First-principles data

Task: estimate the G0W0@ωB97X-D3(BJ)//ωB97X-D3(BJ) result for gaseous SiMe(NEt2) (name: (diethylamido)(methyl)silicon) (remark: not checked against measurements).
Answer: binding energy of occupied level 14 (counted from the highest, with levels of like energy grouped) 21.0 eV, binding energy of occupied level 15 (counted from the highest, with levels of like energy grouped) 22.1 eV, binding energy of occupied level 16 (counted from the highest, with levels of like energy grouped) 23.2 eV, binding energy of occupied level 17 (counted from the highest, with levels of like energy grouped) 24.5 eV and binding energy of occupied level 18 (counted from the highest, with levels of like energy grouped) 27.8 eV

Task: estimate the r²SCAN result for the (101) surface of TiAl3 in I4/mmm (D022 structure, 17.4 Å slab, with a stepped cut in a cell of 5.06 × 7.40 Å at 73°, for the outermost Al atom) (remark: r2SCAN probably overstates the clean faces' magnetism).
Answer: Bader charge -0.34 e, shortest Al-Al distance 2.61 Å and atomic magnetic moment 0.01 μB

Task: estimate the rev-vdW-DF2 result for Ni_Mo in Mo(100) (site depth 3.0 Å) (remark: this method missed its lab check on pure metals).
Answer: substitution energy (Ni taken from ferromagnetic solid Ni, Mo returned to solid Mo) 0.90 eV

Task: estimate the HSE06 on r2SCAN geometries result for the V_Zn defect at the 30° Shockley partial with Zn core in cubic ZnSe in No. 216 (Burgers vector 1/6⟨112⟩, line along ⟨110⟩, glide plane (111), core structure: glide set, unreconstructed, one defect per 16.0 Å of line) (remark: the same calculation in r2SCAN missed its lab check in Si; includes the potential of a charged line, which depends on the cell).
Answer: binding energy to the dislocation (positive if they attract, charge -2) 1.82 eV

Task: estimate the HSE06 ΔSCF on r2SCAN geometries result for an O atom (neighbours Ga at 1.87 Å (which has 5 O), In at 2.06 Å (5 O), In at 2.13 Å (6 O); 2.66 Å from the defect) at an O vacancy holding one H (charge -1; as H on metal; the missing O was bonded to 2 Ga and 1 Zn; nearest metals Zn at 1.6 Å, Ga at 1.7 Å, Ga at 1.9 Å, Ga at 3.2 Å and Ga at 3.2 Å) in amorphous mixed oxide of indium, gallium and zinc in the atomic proportions 1:4:1 (remark: not checked against measurements; a learned potential made the glass; metals trap two of the electrons, and in HSE06 such forms are almost never as stable as charge +1; without the cell's charged background, about 0.2 eV higher per unit of positive charge).
Answer: core-level O 1s binding-energy shift (relative to its element's mean in the defect-free film) -0.74 eV

Task: estimate the r2SCAN on r2SCAN+rVV10 geometries result for an O atom (in C3H7O; bonded to C, and to Si of the surface) of reacted AlMe2(OiPr) (split into Al (on N), 2 × CH3 (on Si) and C3H7O (on Si)) on bare (0001) β-Si3N4 (surface coverage 0.67 nm⁻²) (remark: the surface is metastable, as it has a lower form; other products may be lower).
Answer: Bader charge of O (ground state) -1.44 e, Bader charge of O (with the core hole, counting its charge) -0.83 e and adsorbate's gain of Bader electrons with the core hole (which overstates the charge transfer) 0.20

Q: What does ωB97X-D3(BJ) give for an intermediate of the gas-phase ligand exchange Pt(CH3)2(cod) + GeH4 → PtH(CH3)(cod) + GeH3CH3 (singlet, whose only reacting bonds are the old Pt-C and the new Pt-H; cod: 1,5-cyclooctadiene)?
A: The entropy at 298 K and 1 bar relative to the separated reactants is -161.9 J/(mol K), the Pt-Ge distance (additional bond between the two reactants) is 2.47 Å, the Pt-Ge Mayer bond order (additional bond between the two reactants) is 0.74 and the total Hirshfeld charge on the first reactant's atoms is 0.20 e.

Task: estimate the GGA-PBEsol result for the band of the Si-O stretch of OH bonded to Si (mixed with the Si-O stretch of O bonded to Hf and Si; the higher in wavenumber of 2 such; one mode per cell) at the reacting site after the step O-H* + O-HfCl3* → (O)2HfCl2* + HCl (earlier: HfCl4 binds at O-H and loses Cl as HCl) on OH-terminated amorphous SiO2 (4.1 OH nm⁻²) (slab model with a cell area of 1.5 nm²) (remark: one small patch, and a learned potential made the glass; the product may have lower forms).
Answer: mean length of the stretching bonds 1.608 Å

Q: What does DD-PBE0 on HSE06 geometries give for the aluminum-molybdenum pair (Al_{In}–Mo_{In}) in bixbyite In2O3 (charge +2, spin 1/2, on the In site with 6 O at a mean 2.18 Å and the In site with 6 O at a mean 2.19 Å, about C1 symmetry, nucleus: In with 6 O at 2.15 to 2.42 Å, 3.43 Å from the atom with the most spin)?
A: The quadrupole coupling eQVzz/h of ¹¹⁵In is 217 MHz and the net spin on the atom (in its Voronoi cell) is 0.002 electrons.

Task: estimate the PBEsol ΔSCF on r2SCAN+rVV10 geometries result for an N atom (bonded to 2 C and Zr; one of 2 alike) of intact adsorbed ZrCp(NMe2)3 on Si(100)-(2×1) with two F atoms per dimer, one at each end (surface coverage 0.85 nm⁻²) (remark: its lab check passed, but had no case like this; at best metastable, as a reacted form is lower).
Answer: core-level N 1s binding energy (from the vacuum level of the adsorbate-free surface, calibrated to one measured line) 403.61 eV

Task: estimate the r2SCAN+rVV10 result for a substitutional vanadium impurity at the hafnium site in CdI2-type HfS2 (remark: this charge state isn't settled).
Answer: distance from the V atom to its nearest neighbour, S (charge -2) 2.50 Å and displacement of the V atom from the lattice site (charge -2) 0.00 Å

Q: What does RPBE//rev-vdW-DF2 give for the reaction cyclo[C(CH3)CH2CH2CH2CH2]* → cyclo[C(CH3)CH2CH2CH2CH]* + H* on Si-terminated HfSi(210) (axes b < c < a)?
A: The activation barrier from the adsorbed reactant is 0.48 eV.

Q: What does r2SCAN molecular dynamics give for the Te primary knock-on atom (PKA) in Sb2Te3 (tetradymite structure, PKA bonded to 6 Sb, 140-atom supercell at 0 K, r2SCAN+rVV10 lattice constants, recoil direction [0.61 -1 0.39 -0.08], 37° off the nearest bond direction, impact parameter 1.6 Å to the Te atom 4.0 Å ahead, single trajectory at a PKA energy of 20.6 eV)?
A: The kinetic energy of the struck atom (at 884.64 fs) is 0.34 eV and the kinetic energy of the struck atom (at 1319.64 fs) is 0.51 eV.

Task: estimate the r2SCAN-D4//ωB97X-D3(BJ) result for the reactant complex of the gas-phase protolysis Ir(EtCp)(CO)2 + HCOOH → Ir(HCOO)(CO)2 + EtCpH (singlet; EtCpH: 1-ethylcyclopentadiene) (remark: not checked against measurements).
Answer: enthalpy at 298 K relative to the separated reactants -37.4 kJ/mol

Q: What does r2SCAN+rVV10 give for the reaction Se-Se + HF → Se-F + H-Se of one molecule with one Se-Se bond in As2Se3 in the amorphous state (at one 2.35 Å bond picked for a low transition state, for a low product and as typical, with the attacked Se bonded to 1 Se and 1 As, and the leaving Se to 1 Se and 1 As at an angle of 101° to the bond) (remark: this method missed its lab check on reaction energies; a learned potential made the glass; other bonds change too; the attacked bond doesn't fully break)?
A: The reaction energy (from the free gas and the empty glass, negative if favourable) is 1.03 eV.

Task: estimate the r2SCAN+rVV10//rev-vdW-DF2 result for the reaction AlH(CH3)Cl* → AlHCl* + CH3* on Al/Cu-terminated θ-CuAl2(101) (remark: this method puts whole depositions too far uphill).
Answer: reaction energy (each species adsorbed separately) 0.04 eV